AsBi2SbSe2Te4 [Pm, monoclinic]
functional: HSE06+D3(BJ)
hole mass (harmonic mean over directions): 0.112 m_e
energy of mixing from BiSbSeTe2 and BiAsSeTe2 in the P2/m structure: -0.432 meV/atom

strontium gold arsenide (Sr2AuAs) [R3m, rhombohedral]
functional: DFT (r2SCAN)
hole mass (harmonic mean over directions): 1.350 m_e

CeOHI [R-3m]
functional: r²SCAN+rVV10
hole mass (harmonic mean over directions): 1.404 m_e

Al2GeMgN4 [I-42m, tetragonal]
functional: DFT (PBEsol)
remark: doubtful
hole mass (harmonic mean over directions): 0.706 m_e

cesium potassium silver antimonide (CsK2Ag3Sb2) [R-3m, rhombohedral]
functional: DFT (LDA)
remark: doubtful
hole mass (harmonic mean over directions): 0.503 m_e

FH2RbSr [P4/mmm, tetragonal]
functional: r²SCAN-L
hole mass (harmonic mean over directions): 0.903 m_e

mercury zinc sulfide (HgZnS2) [Pmn2_1, orthorhombic]
functional: optPBE-vdW
hole mass (harmonic mean over directions): 0.177 m_e

magnesium tin chloride (MgSnCl6) [R-3, rhombohedral]
functional: DFT (PBEsol)
hole mass (harmonic mean over directions): 0.955 m_e
shear modulus (Hill average): 18.52 GPa
Young's modulus (Hill average): 45.05 GPa
elastic constant C11: 44.20 GPa
elastic constant C12: 8.52 GPa